Calculated properties

| Compound | Space group | Case | Theory | Density of states N(E) averaged over approximately E_F ± 0.2 eV [states/eV per atom] |
|---|---|---|---|---|
| scandium titanium phosphide (ScTiP) | P4/nmm | (101) face, 13.1-Å-thick slab | rev-vdW-DF2 | 1.152 |